W3Ta [P2/m], on the lattice of W3Mo
functional: revTPSS
mean density of states in a window of roughly ±0.2 eV centred on EF: 0.335 states/eV per atom
average electron speed at the Fermi level: 7.990 10⁵ m/s

Ag2NiSn [P4/nmm, No. 129], under biaxial strain of +3% in the (110) plane
functional: GGA-PBEsol
ε⊥ (normal to the (110) plane): -3.220 %